Task: estimate the HSE06 result for an Al4Mg2Sr3(110) slab (C2/m) (film 8.8 angstroms in thickness).
Answer: density of states N(E) averaged over approximately E_F ± 0.2 eV 0.444 states/eV per atom

Task: estimate the PBEsol result for Cs2Fe4PSb3 (Amm2).
Answer: average volume per atom 23.4 Å^3/atom

Task: estimate the r²SCAN result for a Fe7Ir(100) slab (I4/mmm) (film 8.0 angstroms in thickness).
Answer: surface energy 2.52 J/m2

Q: What does r²SCAN give for an As_Ga× center (site 1 of 5) in As6Ga7InP2 (Cmm2) (32-atom supercell, elemental reference states)?
A: The ΔE_f is 2.46 eV.

Q: What does HSE06 give for an As_O center in rhombohedral potassium metaniobate (sublattice concentration 1/21)?
A: The calculated widest band gap in the vicinity of the Fermi level is 1.414 eV, the calculated occupied-unoccupied gap is 1.414 eV, the M_tot per cell is 1 Bohr magnetons and the maximum site-projected spin moment is 0.407 Bohr magnetons.

Task: estimate the PBEsol result for a NiPt3(100) slab (I4/mmm) (film 3.8 angstroms in thickness).
Answer: spin polarization ratio near the Fermi energy -13.43 % and maximum site-projected spin moment 0.864 Bohr magnetons

Q: What does PBEsol give for B6C3La2Pu (R-3m) (remark: not the ground state)?
A: The density of states N(E) averaged over approximately E_F ± 0.4 eV is 0.644 states/eV per atom, the spin polarization ratio near the Fermi energy is 58.00 %, the ω_max(Γ) of the simulation cell is 1387 1/cm and the maximum site-projected spin moment is 4.528 Bohr magnetons.

Q: What does r²SCAN give for a Lu_i× center in B-type lutetium sesquioxide (30-atom host supercell)?
A: The max. displacement of host atoms is 0.496 Å.

Task: estimate the HSE06 result for a Sn_Mg center in Cu2MgSi2Sr (P-3m1) (sublattice concentration 1/4).
Answer: energy of substitution 1.51 eV

Task: estimate the HSE06 result for a Co3Pt5(110) slab (P4/mmm) (film 3.8 angstroms in thickness).
Answer: calculated band gap 0.00 eV

Task: estimate the HSE06 result for CGe2 (I41/amd).
Answer: calculated band gap 0.00 eV

Task: estimate the AM05 result for a Cu2Ga4NiSr(10-10) slab (R-3m) (film 5.9 angstroms in thickness) (remark: doubtful: it includes the strain energy of another functional's geometry).
Answer: surface energy 1.27 J/m2